Relaxed structures from a DFT study of the reaction O-H* + Zr(MeCp)2Me(OMe) → O-Zr(MeCp)2Me* + MeOH (first ligand exchange) on hydroxylated monoclinic ZrO2(-111), with 4.5 bridging OH per nm²

They can include metastable forms, forms that only their symmetry keeps from distorting, and reference structures, such as a clean host or a free molecule. Many lattices were held, and may come from another functional. Learned potentials proposed many of the starting structures, and made any amorphous part.

A slab (14 C, 32 H, 79 O and 37 Zr atoms), relaxed in r2SCAN+rVV10 with the first 45 atoms held:
162
Lattice="11.9703 0 0 -4.9808 11.1149 0 0 0 30" pbc="T T F"
H 0.136 2.003 6.001
H 6.455 5.707 6.001
H 0.808 9.414 6
H 7.439 2.71 6.131
H 1.79 6.416 6.131
H -3.862 10.115 6.135
O -0.314 2.757 6.399
O 6.005 6.461 6.4
O 0.357 10.167 6.4
O 7.946 3.331 6.665
O 2.297 7.037 6.664
O -3.355 10.739 6.665
O 10.665 0.424 7.316
O 5.014 4.129 7.315
O -0.636 7.834 7.316
O 4.15 0.677 7.63
O 8.146 0.699 7.563
Zr 9.684 2.355 7.648
O -1.501 4.382 7.631
O 2.496 4.404 7.561
Zr 4.033 6.059 7.648
O -3.154 8.109 7.562
O 4.819 8.087 7.63
Zr -1.617 9.764 7.648
Zr 3.741 2.632 8.046
Zr -1.91 6.337 8.046
Zr 4.411 10.042 8.046
Zr 6.226 0.108 8.101
Zr 0.575 3.813 8.1
Zr 6.894 7.518 8.101
O 1.75 2.014 8.175
O 8.07 5.719 8.178
O 2.42 9.424 8.178
Zr 0.501 0.4 8.405
Zr 6.821 4.106 8.405
Zr 1.17 7.811 8.405
O 5.89 2.14 8.743
O 0.24 5.845 8.743
O 6.559 9.55 8.743
O -0.659 2.231 9.026
O 5.661 5.936 9.027
O 0.01 9.641 9.027
O 8.57 3.07 9.241
O 2.919 6.775 9.241
O -2.731 10.48 9.24
O 3.791 2.997 9.997
O -1.846 6.724 9.989
O 4.463 10.423 9.984
O 6.678 0.2 10.315
O 1.036 3.893 10.329
O 7.35 7.596 10.31
O 0.246 0.318 10.543
O 6.56 4.017 10.548
O 0.911 7.722 10.546
Zr 5.556 2.03 10.847
Zr 6.229 9.442 10.843
Zr -0.09 5.737 10.856
O 4.244 0.459 11.044
O -1.405 4.175 11.019
O 4.921 7.872 11.038
Zr -0.286 2.336 11.171
Zr 6.04 6.039 11.174
Zr 0.397 9.744 11.157
Zr 8.614 3.566 11.263
Zr 2.972 7.252 11.259
Zr -2.683 10.953 11.28
O 9.732 1.742 11.407
O 4.082 5.42 11.407
O -1.548 9.138 11.446
Zr 8.428 0.168 11.582
Zr 2.77 3.853 11.601
Zr -2.875 7.561 11.577
O 1.778 1.849 11.913
O 8.097 5.59 11.887
O 2.458 9.282 11.867
O 7.298 1.996 12.119
O 1.65 5.695 12.119
O -4.001 9.397 12.079
O 5.222 10.353 12.42
O 4.542 2.884 12.456
O -1.105 6.598 12.458
O -0.231 2.814 13.195
O 6.07 6.455 13.202
O 0.483 10.269 13.184
O 8.974 3.676 13.395
O 3.339 7.359 13.396
O -2.354 11.041 13.496
O 8.098 0.04 13.687
O 2.426 3.741 13.704
O -3.189 7.461 13.683
Zr 2.228 9.174 14.012
Zr 1.502 1.765 14.053
Zr 7.816 5.494 14.053
O 0.917 7.604 14.244
Zr 7.787 2.09 14.319
O 6.586 3.866 14.31
Zr 2.095 5.788 14.324
Zr -3.573 9.433 14.338
O 0.277 0.155 14.426
Zr 4.588 3.259 14.398
Zr -1.07 7.014 14.406
Zr 5.249 10.656 14.378
O 6.379 8.836 14.579
O 9.835 1.538 14.748
Zr -1.362 3.565 14.775
O 4.156 5.199 14.812
Zr 4.964 7.241 14.789
Zr -0.564 10.984 14.757
O 5.858 1.48 14.871
O 0.17 5.217 14.853
O -1.492 9.029 14.862
O 3.32 1.729 15.116
O -2.336 5.482 15.11
O 3.966 9.178 15.152
O 1.136 9.944 15.742
O 0.373 2.623 15.777
O 6.707 6.312 15.753
O 8.688 3.141 16.041
O 2.968 6.842 16.03
H 0.871 3.308 16.24
H 1.637 10.526 16.324
H 8.232 3.893 16.439
H 2.521 7.606 16.415
O -3.696 9.27 16.424
H 7.074 6.829 16.509
H 7.399 8.846 16.554
H 2.783 0.096 16.763
H 10.814 0.547 16.804
H -1.195 6.38 16.916
H -0.237 7.918 16.853
H -1.017 9.839 16.988
H 5.51 9.915 17.149
C -0.586 7.09 17.486
C -1.624 10.606 17.472
C 5.597 10.923 17.579
H 1.112 1.285 17.79
H 0.311 6.542 17.799
H 9.593 0.068 17.981
O 7.051 7.944 17.983
H 3.984 0.152 18.079
H 5.742 6.377 18.27
C 0.823 0.645 18.613
Zr -3.309 9.339 18.595
C 6.645 10.973 18.639
C 6.059 7.317 18.747
C -1.358 7.576 18.666
H 8.918 6.152 18.787
H 5.159 7.946 18.849
C -2.503 6.974 19.224
H -0.133 9.299 19.375
C -0.982 8.646 19.526
C 1.54 0.432 19.818
H 6.401 7.069 19.764
C 6.644 10.26 19.869
H 2.48 0.893 20.089
H 5.879 9.571 20.201
C -2.849 7.669 20.409
C -1.877 8.684 20.607
C -4.187 10.642 20.605
H 8.299 7.434 21.071
H -1.831 9.376 21.435
H -3.929 10.289 21.592

A slab (14 C, 32 H, 79 O and 37 Zr atoms), relaxed in r2SCAN+rVV10 with the first 45 atoms held:
162
Lattice="11.9703 0 0 -4.9808 11.1149 0 0 0 30" pbc="T T F"
H 0.136 2.003 6.001
H 6.455 5.707 6.001
H 0.808 9.414 6
H 7.439 2.71 6.131
H 1.79 6.416 6.131
H -3.862 10.115 6.135
O -0.314 2.757 6.399
O 6.005 6.461 6.4
O 0.357 10.167 6.4
O 7.946 3.331 6.665
O 2.297 7.037 6.664
O -3.355 10.739 6.665
O 10.665 0.424 7.316
O 5.014 4.129 7.315
O -0.636 7.834 7.316
O 4.15 0.677 7.63
O 8.146 0.699 7.563
Zr 9.684 2.355 7.648
O -1.501 4.382 7.631
O 2.496 4.404 7.561
Zr 4.033 6.059 7.648
O -3.154 8.109 7.562
O 4.819 8.087 7.63
Zr -1.617 9.764 7.648
Zr 3.741 2.632 8.046
Zr -1.91 6.337 8.046
Zr 4.411 10.042 8.046
Zr 6.226 0.108 8.101
Zr 0.575 3.813 8.1
Zr 6.894 7.518 8.101
O 1.75 2.014 8.175
O 8.07 5.719 8.178
O 2.42 9.424 8.178
Zr 0.501 0.4 8.405
Zr 6.821 4.106 8.405
Zr 1.17 7.811 8.405
O 5.89 2.14 8.743
O 0.24 5.845 8.743
O 6.559 9.55 8.743
O -0.659 2.231 9.026
O 5.661 5.936 9.027
O 0.01 9.641 9.027
O 8.57 3.07 9.241
O 2.919 6.775 9.241
O -2.731 10.48 9.24
O 3.796 3.004 9.995
O -1.852 6.735 9.992
O 4.47 10.433 9.982
O 6.68 0.202 10.311
O 1.035 3.893 10.327
O 7.352 7.591 10.306
O 0.245 0.32 10.546
O 6.565 4.023 10.549
O 0.91 7.721 10.543
Zr 5.555 2.027 10.847
Zr 6.24 9.437 10.842
Zr -0.102 5.742 10.856
O 4.242 0.458 11.038
O -1.407 4.175 11.006
O 4.92 7.869 11.017
Zr 0.398 9.745 11.146
Zr -0.281 2.336 11.171
Zr 6.043 6.044 11.168
Zr 2.975 7.252 11.249
Zr 8.617 3.569 11.26
Zr -2.69 10.942 11.294
O 9.739 1.74 11.417
O 4.089 5.421 11.418
O -1.54 9.139 11.453
Zr 8.432 0.166 11.572
Zr 2.771 3.853 11.594
Zr -2.881 7.581 11.599
O 2.463 9.282 11.849
O 1.787 1.847 11.913
O 8.1 5.601 11.895
O 7.304 2 12.11
O 1.651 5.695 12.109
O -4.004 9.392 12.066
O 5.211 10.308 12.43
O 4.542 2.878 12.455
O -1.12 6.597 12.464
O -0.221 2.838 13.184
O 6.091 6.513 13.197
O 0.501 10.291 13.168
O 8.988 3.691 13.39
O 3.355 7.36 13.383
O -2.34 11.032 13.517
O 8.107 0.047 13.678
O 2.439 3.744 13.7
O -3.179 7.496 13.73
Zr 1.519 1.767 14.045
Zr 7.84 5.502 14.043
Zr 2.244 9.176 13.989
O 0.926 7.609 14.192
O 0.259 0.173 14.334
Zr 7.789 2.1 14.306
O 6.589 3.883 14.268
Zr 2.09 5.788 14.305
Zr 4.596 3.263 14.394
Zr -1.059 7.031 14.409
Zr 5.247 10.67 14.373
Zr -3.568 9.466 14.493
O 9.834 1.547 14.739
Zr -0.539 10.982 14.738
Zr -1.352 3.575 14.765
O 0.177 5.225 14.847
O 4.163 5.208 14.817
Zr 4.956 7.233 14.768
O 6.393 8.853 14.766
O 5.869 1.5 14.865
O -1.423 9.034 14.91
O 3.329 1.73 15.126
O -2.324 5.494 15.125
O 3.968 9.176 15.146
O 1.189 9.951 15.703
O 0.388 2.641 15.753
O 6.694 6.249 15.753
O 8.681 3.149 16.029
O 2.918 6.842 16.013
H 0.882 3.334 16.207
H 1.669 10.526 16.308
H 8.227 3.896 16.439
H 7.09 6.83 16.423
H 2.454 7.608 16.372
H 11.364 0.497 16.527
O -3.526 9.67 16.464
H -0.02 8.155 16.819
H 6.471 8.775 16.819
H -0.597 6.451 16.905
H -0.717 10.001 17.042
H 3.517 0.548 17.106
C 10.89 0.382 17.506
C -0.295 7.33 17.487
H 5.271 10.609 17.531
H 10.242 1.257 17.632
H 1.504 1.698 17.698
H 8.855 6.576 17.676
H 4.87 7.033 17.67
O 6.525 8.325 17.687
C -1.133 10.787 17.679
H 0.622 7.029 18.005
H 4.499 8.733 18.048
C 5.243 7.938 18.169
Zr -3.067 9.752 18.384
H -0.349 11.108 18.372
C -0.016 0.334 18.548
C 1.183 1.075 18.52
C -2.687 7.187 18.461
C -1.367 7.674 18.468
H 5.348 7.713 19.232
C 1.902 0.823 19.718
C -3.328 7.602 19.659
C -1.196 8.418 19.668
C 6.97 10.703 19.756
H 2.859 1.248 19.985
H 7.632 7.359 19.959
H -0.286 8.921 19.968
H 6.185 10.03 20.078
C -2.382 8.328 20.419
C -3.838 11.042 20.492
H -2.543 8.75 21.399
H -3.577 10.67 21.471

A slab (14 C, 32 H, 79 O and 37 Zr atoms), relaxed in r2SCAN+rVV10 with the first 45 atoms held:
162
Lattice="11.9703 0 0 -4.9808 11.1149 0 0 0 30" pbc="T T F"
H 0.136 2.003 6.001
H 6.455 5.707 6.001
H 0.808 9.414 6
H 7.439 2.711 6.131
H 1.79 6.416 6.131
H -3.862 10.115 6.135
O -0.314 2.757 6.399
O 6.005 6.461 6.4
O 0.357 10.167 6.4
O 7.946 3.331 6.665
O 2.297 7.037 6.664
O -3.355 10.739 6.665
O 10.665 0.424 7.316
O 5.014 4.129 7.315
O -0.636 7.834 7.316
O 4.149 0.677 7.63
O 8.146 0.699 7.563
Zr 9.684 2.355 7.648
O -1.501 4.382 7.631
O 2.496 4.404 7.561
Zr 4.033 6.059 7.648
O -3.155 8.109 7.562
O 4.819 8.087 7.63
Zr -1.617 9.764 7.648
Zr 3.741 2.632 8.046
Zr -1.91 6.337 8.046
Zr 4.411 10.042 8.046
Zr 6.226 0.108 8.101
Zr 0.575 3.813 8.1
Zr 6.894 7.518 8.101
O 1.751 2.014 8.175
O 8.07 5.719 8.178
O 2.42 9.424 8.178
Zr 0.501 0.4 8.405
Zr 6.821 4.106 8.405
Zr 1.17 7.811 8.405
O 5.89 2.14 8.743
O 0.24 5.845 8.743
O 6.559 9.55 8.743
O -0.659 2.231 9.026
O 5.661 5.936 9.027
O 0.01 9.641 9.027
O 8.57 3.07 9.241
O 2.919 6.775 9.241
O -2.731 10.48 9.241
O 3.797 3.015 9.989
O -1.853 6.727 10
O 4.477 10.456 9.969
O 6.677 0.2 10.305
O 1.027 3.894 10.334
O 7.363 7.6 10.315
O 0.244 0.312 10.548
O 6.58 4.04 10.549
O 0.906 7.723 10.541
Zr 5.56 2.041 10.837
Zr 6.234 9.436 10.835
Zr -0.112 5.748 10.882
O 4.251 0.472 11.033
O -1.41 4.168 11.017
O 4.916 7.864 10.969
Zr -0.267 2.326 11.195
Zr 6.043 6.06 11.167
Zr 2.975 7.251 11.238
Zr 0.391 9.748 11.153
Zr 8.624 3.566 11.264
Zr -2.685 10.977 11.278
O 4.099 5.432 11.431
O -1.545 9.152 11.429
O 9.748 1.725 11.45
Zr 8.416 0.164 11.552
Zr 2.758 3.853 11.595
Zr -2.839 7.575 11.616
O 2.447 9.282 11.841
O 1.801 1.866 11.914
O 8.103 5.615 11.927
O 7.3 2.004 12.104
O 1.658 5.708 12.103
O -3.995 9.377 12.089
O 4.566 2.916 12.43
O 5.09 10.188 12.395
O -1.107 6.62 12.495
O -0.198 2.897 13.191
O 6.112 6.606 13.208
O 0.491 10.232 13.202
O 8.991 3.67 13.39
O 3.34 7.376 13.378
O -2.262 11.006 13.43
O 8.091 0.059 13.682
O 0.142 0.197 13.736
O 2.439 3.766 13.691
O -3.094 7.6 13.783
Zr 7.826 5.528 14.042
Zr 2.232 9.161 13.961
Zr 1.471 1.731 14.112
O 0.914 7.618 14.22
Zr 7.811 2.11 14.313
Zr 4.604 3.326 14.349
O 6.608 3.918 14.279
Zr 2.08 5.786 14.293
Zr -3.657 9.591 14.291
Zr 5.228 10.703 14.302
Zr -1.055 7.049 14.524
Zr -1.334 3.599 14.743
O 0.144 5.208 14.723
Zr -0.58 11.101 14.728
O 9.845 1.528 14.791
O 4.184 5.263 14.775
Zr 4.945 7.275 14.792
O 6.457 8.987 14.825
O 5.889 1.511 14.867
O 3.373 1.803 14.987
O -2.365 5.49 15.083
O 3.967 9.181 15.121
O -1.431 9.1 15.317
O 1.425 0.005 15.796
O 0.331 2.602 15.761
O 6.694 6.341 15.771
O 1.106 9.861 15.809
O 8.663 3.146 16.038
O 2.949 6.847 16.006
H 1.685 10.473 16.284
H 0.188 1.866 16.371
H 8.196 3.893 16.433
H 7.18 6.862 16.423
H 2.458 7.585 16.387
H -2.834 11.073 16.442
H -1.159 6.086 16.681
O 4.006 0.045 16.927
H 0.548 6.285 17.044
H -3.084 8.804 17.043
C -0.418 6.796 17.06
H 2.882 1.711 17.429
H 4.631 1.976 17.366
Zr -0.464 9.122 17.396
H 6.669 0.918 17.508
C 3.854 1.259 17.652
H 2.755 9.017 17.96
H -0.723 6.832 18.116
C -2.785 8.781 18.092
H -2.897 6.57 18.519
C 1.852 9.139 18.549
C 6.824 0.613 18.552
H 7.903 0.615 18.729
H 3.921 1.071 18.724
H -3.129 10.933 18.7
C -2.99 7.587 18.883
C 1.266 10.388 18.89
C -3.087 9.887 18.979
H 1.326 7.052 19.083
H 6.384 1.399 19.168
C 1.109 8.107 19.155
C 0.134 10.1 19.687
C 0.025 8.697 19.842
H -0.539 10.819 20.131
C -3.296 7.964 20.173
C -3.346 9.393 20.243
H -0.762 8.184 20.378
H 8.518 7.295 21.012
H 1.245 0.137 21.242
C -3.611 10.192 21.477
H 7.451 9.853 21.985
H -2.794 10.108 22.205

A slab (14 C, 32 H, 79 O and 37 Zr atoms), relaxed in r2SCAN+rVV10 with the first 45 atoms held:
162
Lattice="11.9703 0 0 -4.9808 11.1149 0 0 0 30" pbc="T T F"
H 0.136 2.003 6.001
H 6.455 5.707 6.001
H 0.808 9.414 6
H 7.439 2.711 6.131
H 1.79 6.416 6.131
H -3.862 10.115 6.135
O -0.314 2.757 6.399
O 6.005 6.461 6.4
O 0.357 10.167 6.4
O 7.946 3.331 6.665
O 2.297 7.037 6.664
O -3.355 10.739 6.665
O 10.665 0.424 7.316
O 5.014 4.129 7.315
O -0.636 7.834 7.316
O 4.149 0.677 7.63
O 8.146 0.699 7.563
Zr 9.684 2.355 7.648
O -1.501 4.382 7.631
O 2.496 4.404 7.561
Zr 4.033 6.059 7.648
O -3.155 8.109 7.562
O 4.819 8.087 7.63
Zr -1.617 9.764 7.648
Zr 3.741 2.632 8.046
Zr -1.91 6.337 8.046
Zr 4.411 10.042 8.046
Zr 6.226 0.108 8.101
Zr 0.575 3.813 8.1
Zr 6.894 7.518 8.101
O 1.751 2.014 8.175
O 8.07 5.719 8.178
O 2.42 9.424 8.178
Zr 0.501 0.4 8.405
Zr 6.821 4.106 8.405
Zr 1.17 7.811 8.405
O 5.89 2.14 8.743
O 0.24 5.845 8.743
O 6.559 9.55 8.743
O -0.659 2.231 9.026
O 5.661 5.936 9.027
O 0.01 9.641 9.027
O 8.57 3.07 9.241
O 2.919 6.775 9.241
O -2.731 10.48 9.241
O 3.797 3.015 9.988
O -1.854 6.722 10.004
O 4.478 10.456 9.967
O 6.677 0.201 10.304
O 1.028 3.894 10.334
O 7.363 7.6 10.316
O 0.244 0.311 10.549
O 6.581 4.041 10.549
O 0.905 7.721 10.541
Zr 5.559 2.04 10.835
Zr 6.236 9.436 10.837
Zr -0.111 5.749 10.881
O 4.25 0.472 11.032
O -1.407 4.17 11.023
O 4.916 7.863 10.972
Zr -0.265 2.325 11.201
Zr 6.045 6.059 11.165
Zr 2.975 7.248 11.234
Zr 0.389 9.75 11.152
Zr 8.626 3.568 11.264
Zr -2.687 10.973 11.283
O 4.098 5.431 11.428
O -1.547 9.148 11.417
Zr 8.418 0.166 11.548
O 9.749 1.728 11.45
Zr 2.758 3.85 11.596
Zr -2.84 7.579 11.62
O 2.448 9.281 11.833
O 1.801 1.862 11.918
O 8.109 5.616 11.929
O 7.302 2.006 12.101
O 1.655 5.706 12.107
O -3.997 9.374 12.093
O 4.563 2.914 12.425
O 5.089 10.193 12.392
O -1.097 6.632 12.508
O -0.2 2.895 13.198
O 6.116 6.595 13.204
O 0.479 10.218 13.195
O 8.996 3.674 13.392
O 3.331 7.37 13.374
O -2.258 10.987 13.429
O 8.09 0.058 13.678
O 0.141 0.192 13.743
O 2.432 3.757 13.691
O -3.083 7.606 13.791
Zr 2.229 9.162 13.946
Zr 7.83 5.524 14.043
Zr 1.476 1.728 14.12
Zr 7.813 2.111 14.307
Zr 4.609 3.319 14.344
O 6.614 3.913 14.269
Zr 2.084 5.776 14.294
O 0.925 7.615 14.274
Zr -3.664 9.589 14.312
Zr 5.224 10.699 14.303
Zr -1.053 7.041 14.526
O 0.14 5.214 14.748
O 4.183 5.256 14.747
Zr -0.588 11.099 14.742
O 9.843 1.528 14.788
Zr -1.335 3.598 14.754
Zr 4.939 7.268 14.774
O 6.446 8.966 14.777
O 5.89 1.512 14.854
O 3.38 1.805 14.993
O -2.365 5.493 15.096
O 3.961 9.172 15.115
O -1.371 9.073 15.368
O 1.458 0.039 15.759
O 0.336 2.609 15.765
O 6.663 6.308 15.761
O 1.137 9.923 15.761
O 8.667 3.145 16.038
O 2.965 6.812 16.012
H 1.719 10.563 16.194
H 0.215 1.893 16.401
H 8.208 3.895 16.437
H 2.463 7.543 16.392
H 7.108 6.743 16.497
H -2.899 11.05 16.492
H -1.329 6.247 16.821
O 4.048 0.038 16.94
H 0.427 6.196 16.988
H 8.173 8.166 16.959
H 6.141 11.041 17.095
C -0.458 6.802 17.197
H 5.653 9.343 17.188
H 6.614 1.015 17.341
H 2.899 1.695 17.412
Zr -0.317 9.143 17.391
H 4.649 1.938 17.534
H 2.956 8.979 17.64
C 3.838 1.218 17.704
C -3.632 8.83 17.804
C 6.108 10.157 17.755
H 8.192 0.521 17.961
C 7.132 0.605 18.218
H -0.597 6.709 18.281
C 2.121 9.13 18.315
C 7.465 9.798 18.264
C -2.419 8.854 18.604
H 5.438 10.409 18.584
C 1.608 10.402 18.679
H 3.785 0.97 18.765
H -2.008 7.894 18.924
H 7.043 1.363 19
H 1.596 7.071 18.956
C 1.413 8.134 19.017
C -3.884 10.443 19.383
C -2.665 9.856 19.622
C 0.565 10.173 19.603
C 0.438 8.779 19.81
H 0.649 0.132 19.959
H -0.018 10.94 20.09
H -0.267 8.298 20.473
H -2.018 10.07 20.462

A slab (14 C, 32 H, 79 O and 37 Zr atoms), relaxed in r2SCAN+rVV10 with the first 45 atoms held:
162
Lattice="11.9703 0 0 -4.9808 11.1149 0 0 0 30" pbc="T T F"
H 0.136 2.003 6.001
H 6.455 5.707 6.001
H 0.808 9.414 6
H 7.439 2.711 6.131
H 1.79 6.416 6.131
H -3.862 10.115 6.135
O -0.314 2.757 6.399
O 6.005 6.461 6.4
O 0.357 10.167 6.4
O 7.946 3.331 6.665
O 2.297 7.037 6.664
O -3.355 10.739 6.665
O 10.665 0.424 7.316
O 5.014 4.129 7.315
O -0.636 7.834 7.316
O 4.149 0.677 7.63
O 8.146 0.699 7.563
Zr 9.684 2.355 7.648
O -1.501 4.382 7.631
O 2.496 4.404 7.561
Zr 4.033 6.059 7.648
O -3.155 8.109 7.562
O 4.819 8.087 7.63
Zr -1.617 9.764 7.648
Zr 3.741 2.632 8.046
Zr -1.91 6.337 8.046
Zr 4.411 10.042 8.046
Zr 6.226 0.108 8.101
Zr 0.575 3.813 8.1
Zr 6.894 7.518 8.101
O 1.751 2.014 8.175
O 8.07 5.719 8.178
O 2.42 9.424 8.178
Zr 0.501 0.4 8.405
Zr 6.821 4.106 8.405
Zr 1.17 7.811 8.405
O 5.89 2.14 8.743
O 0.24 5.845 8.743
O 6.559 9.55 8.743
O -0.659 2.231 9.026
O 5.661 5.936 9.027
O 0.01 9.641 9.027
O 8.57 3.07 9.241
O 2.919 6.775 9.241
O -2.731 10.48 9.241
O 3.796 3.014 9.987
O -1.855 6.722 10.004
O 4.478 10.456 9.968
O 6.677 0.201 10.304
O 1.027 3.894 10.334
O 7.363 7.6 10.316
O 0.243 0.311 10.549
O 6.581 4.041 10.548
O 0.905 7.721 10.54
Zr 5.559 2.039 10.835
Zr 6.236 9.436 10.838
Zr -0.112 5.749 10.881
O 4.25 0.472 11.032
O -1.407 4.169 11.023
O 4.916 7.863 10.972
Zr -0.266 2.325 11.2
Zr 6.045 6.059 11.165
Zr 2.975 7.248 11.234
Zr 0.388 9.75 11.151
Zr 8.626 3.568 11.264
Zr -2.688 10.973 11.283
O 9.748 1.727 11.45
O 4.097 5.43 11.426
O -1.548 9.148 11.416
Zr 8.418 0.166 11.549
Zr 2.757 3.85 11.595
Zr -2.84 7.579 11.621
O 2.447 9.281 11.833
O 1.799 1.862 11.919
O 8.109 5.616 11.928
O 7.302 2.006 12.102
O 1.655 5.706 12.106
O -3.997 9.374 12.095
O 4.563 2.915 12.424
O 5.088 10.191 12.393
O -1.097 6.631 12.508
O -0.202 2.895 13.2
O 6.117 6.596 13.203
O 0.478 10.217 13.195
O 8.995 3.674 13.393
O 3.33 7.37 13.372
O -2.259 10.986 13.428
O 8.088 0.057 13.679
O 0.138 0.191 13.747
O 2.431 3.757 13.69
O -3.083 7.606 13.793
Zr 2.227 9.162 13.945
Zr 7.829 5.523 14.042
Zr 1.473 1.727 14.12
Zr 7.81 2.11 14.308
Zr 4.608 3.319 14.342
O 6.613 3.913 14.268
Zr 2.083 5.774 14.293
O 0.924 7.615 14.274
Zr -3.664 9.588 14.314
Zr 5.222 10.697 14.305
Zr -1.053 7.042 14.529
O 4.183 5.255 14.744
Zr -0.588 11.1 14.739
O 9.84 1.525 14.792
Zr -1.336 3.598 14.755
O 0.139 5.214 14.75
Zr 4.938 7.266 14.772
O 6.446 8.964 14.783
O 5.888 1.512 14.852
O 3.378 1.805 14.991
O -2.366 5.493 15.097
O 3.958 9.17 15.115
O -1.373 9.075 15.369
O 1.462 0.039 15.758
O 0.334 2.608 15.766
O 6.66 6.305 15.762
O 1.136 9.925 15.761
O 8.665 3.147 16.039
O 2.961 6.807 16.008
H 1.714 10.573 16.185
H 0.211 1.895 16.406
H 8.206 3.897 16.435
H 2.451 7.535 16.381
H 7.108 6.753 16.488
H -2.887 11.056 16.487
H -1.315 6.236 16.805
O 4.051 0.044 16.939
H 0.437 6.208 17.017
H 8.174 8.135 17.005
H 6.134 10.996 17.047
C -0.461 6.808 17.193
H 5.633 9.309 17.235
H 2.896 1.699 17.408
Zr -0.311 9.148 17.387
H 8.13 0.288 17.479
H 6.567 1.125 17.537
H 4.645 1.955 17.501
C 3.843 1.231 17.692
H 2.956 8.838 17.673
C -3.631 8.83 17.825
C 6.104 10.147 17.753
C 7.262 0.506 18.113
H -0.629 6.733 18.274
C 2.122 9.051 18.332
C 7.466 9.809 18.259
C -2.412 8.885 18.615
C 1.665 10.359 18.632
H 5.447 10.449 18.576
H 3.805 0.997 18.757
H 7.632 1.129 18.933
H -1.995 7.937 18.962
H 1.503 7.05 19.067
C 1.369 8.121 19.077
C -3.876 10.496 19.349
C -2.654 9.921 19.6
C 0.607 10.222 19.556
C 0.421 8.845 19.831
H 0.657 0.203 19.898
H 0.053 11.034 20.003
H -1.999 10.17 20.424
H -0.306 8.429 20.514

A slab (14 C, 32 H, 79 O and 37 Zr atoms), relaxed in r2SCAN+rVV10 with the first 45 atoms held:
162
Lattice="11.9703 0 0 -4.9808 11.1149 0 0 0 30" pbc="T T F"
H 0.136 2.003 6.001
H 6.455 5.707 6.001
H 0.808 9.414 6
H 7.439 2.71 6.131
H 1.79 6.416 6.131
H -3.862 10.115 6.135
O -0.314 2.757 6.399
O 6.005 6.461 6.4
O 0.357 10.167 6.4
O 7.946 3.331 6.665
O 2.297 7.037 6.664
O -3.355 10.739 6.665
O 10.665 0.424 7.316
O 5.014 4.129 7.315
O -0.636 7.834 7.316
O 4.15 0.677 7.63
O 8.146 0.699 7.563
Zr 9.684 2.355 7.648
O -1.501 4.382 7.631
O 2.496 4.404 7.561
Zr 4.033 6.059 7.648
O -3.154 8.109 7.562
O 4.819 8.087 7.63
Zr -1.617 9.764 7.648
Zr 3.741 2.632 8.046
Zr -1.91 6.337 8.046
Zr 4.411 10.042 8.046
Zr 6.226 0.108 8.101
Zr 0.575 3.813 8.1
Zr 6.894 7.518 8.101
O 1.75 2.014 8.175
O 8.07 5.719 8.178
O 2.42 9.424 8.178
Zr 0.501 0.4 8.405
Zr 6.821 4.106 8.405
Zr 1.17 7.811 8.405
O 5.89 2.14 8.743
O 0.24 5.845 8.743
O 6.559 9.55 8.743
O -0.659 2.231 9.026
O 5.661 5.936 9.027
O 0.01 9.641 9.027
O 8.57 3.07 9.241
O 2.919 6.775 9.241
O -2.731 10.48 9.24
O 3.797 3.017 9.987
O -1.852 6.72 9.995
O 4.469 10.419 9.991
O 6.686 0.194 10.315
O 1.029 3.905 10.318
O 7.362 7.607 10.327
O 0.242 0.313 10.546
O 6.561 4.019 10.547
O 0.911 7.725 10.548
Zr 5.561 2.03 10.845
Zr 6.236 9.439 10.845
Zr -0.096 5.74 10.855
O 4.245 0.465 11.005
O -1.409 4.166 11.019
O 4.918 7.874 11.012
Zr -0.287 2.341 11.167
Zr 6.041 6.047 11.17
Zr 0.391 9.75 11.169
Zr 8.614 3.548 11.266
Zr 2.97 7.263 11.264
Zr -2.68 10.972 11.26
O 9.74 1.721 11.418
O 4.092 5.434 11.423
O -1.556 9.142 11.427
Zr 8.424 0.154 11.588
Zr 2.771 3.866 11.58
Zr -2.861 7.563 11.606
O 1.769 1.883 11.879
O 8.097 5.573 11.891
O 2.446 9.283 11.887
O 7.297 1.988 12.114
O 1.652 5.701 12.113
O -3.99 9.406 12.122
O 4.532 2.882 12.437
O 5.219 10.29 12.445
O -1.112 6.579 12.467
O -0.234 2.825 13.2
O 6.091 6.537 13.196
O 0.471 10.284 13.186
O 8.978 3.635 13.401
O 3.34 7.371 13.402
O -2.314 11.108 13.397
O 8.109 0.045 13.69
O 2.444 3.755 13.686
O -3.22 7.445 13.715
Zr 1.521 1.791 14.025
Zr 7.842 5.474 14.024
Zr 2.194 9.195 14.037
O 0.273 0.18 14.288
Zr 7.757 2.074 14.34
O 6.582 3.883 14.285
Zr 2.111 5.791 14.319
O 0.934 7.576 14.258
Zr -3.53 9.501 14.31
Zr 4.59 3.262 14.376
Zr -1.057 6.967 14.434
Zr 5.272 10.664 14.386
O -1.471 8.964 14.682
O 5.815 1.5 14.815
O 9.836 1.506 14.822
Zr -1.358 3.525 14.789
O 4.183 5.224 14.801
Zr 4.97 7.244 14.785
Zr -0.669 10.977 14.759
O 0.206 5.172 14.872
O 6.517 8.897 14.882
O 3.307 1.776 15.143
O -2.331 5.433 15.105
O 3.999 9.164 15.122
O 1.051 9.999 15.717
O 0.385 2.563 15.782
O 6.713 6.278 15.78
O 8.633 3.126 16.051
O 2.998 6.839 16.052
O -2.628 10.51 16.058
H 7.225 6.976 16.207
H 0.9 3.222 16.262
H 1.888 0.153 16.435
H 8.172 3.893 16.414
H 2.573 7.566 16.53
H 1.099 9.505 16.552
H -0.101 6.653 16.742
H -0.942 8.275 16.755
C -0.759 7.339 17.293
H 3.009 10.36 17.343
H -1.713 6.839 17.483
H 4.067 0.379 17.706
H 1.821 5.353 17.722
H 5.803 0.219 18.024
O 1.923 8.823 18.185
H 3.942 9.237 18.346
C 2.98 9.755 18.255
C 4.822 0.31 18.495
H 3.993 6.746 18.457
H -2.291 9.43 18.477
C 1.516 5.571 18.738
H -0.598 4.859 18.827
H 4.808 1.259 19.039
Zr 0.46 7.873 19.143
H 2.856 10.422 19.118
C 0.243 5.329 19.318
C -1.584 9.416 19.296
C -0.481 10.292 19.415
C 3.772 6.571 19.512
C 2.338 6.204 19.696
H 4.417 5.754 19.853
H 4.04 7.461 20.087
C -1.595 8.546 20.416
C 0.265 5.831 20.632
H -2.321 7.768 20.609
C 0.209 9.939 20.605
C 1.549 6.401 20.858
H 1.103 10.421 20.984
C -0.491 8.881 21.234
H -0.554 5.809 21.338
H 1.892 6.856 21.779
H -0.222 8.408 22.167
